First-principles data

We ran DFT-r2SCAN on CaAu2Zn2Ga (space group P-3m1) and found that its field gradient Vzz (Ca) is -0.54 ×10²¹ V/m², its field gradient's asymmetry (Ca) is 0.00, its quadrupole coupling size (Ca) is 0.534 MHz, its highest NQR line (Ca) is 0.115 MHz, its field gradient Vzz (Zn) is 6.25 ×10²¹ V/m² and its field gradient's asymmetry (Zn) is 0.00.
We ran DFT-r2SCAN on Sc2Al3Ge (space group R-3m) and found that its nearest neighbours (Al–Ge) is 2.65 Å and its nearest neighbours (Sc–Al) is 3.09 Å.